Calculated properties

When Ge₂Si (P2₁) is calculated with MACE-MPA-0 (machine-learned potential), the volume per atom is 20.7 Å^3/atom.
When a sheet of WReS4 (Pmmn) (1 layer) is calculated with HSEsol, the N(E) within ~0.2 eV of EF is 0.396 states/eV per atom.
We ran r2SCAN on Ba2H2BrCl3 (Pm) and found that its theoretical density is 3.692 g/cm^3, its average nearest-neighbor distance is 2.478 Å, its cell parameter a is 5.237 Å, its lattice parameter b is 5.327 Å, its lattice parameter c is 7.465 Å and its β (conventional cell) is 90.70 deg.
We ran r2SCAN on a neutral Bi vacancy defect in FeBiO₄ (Cmmm) (calculated in a cell of 24 atoms) and found that its N(E) within ~0.4 eV of EF is 0.230 states/eV per atom, its spin polarisation in the vicinity of the Fermi level is 24.13 %, its net magnetic moment of the simulation cell (spin only) is 14.97 μB and its largest local spin magnetic moment μ_spin is 3.133 μB.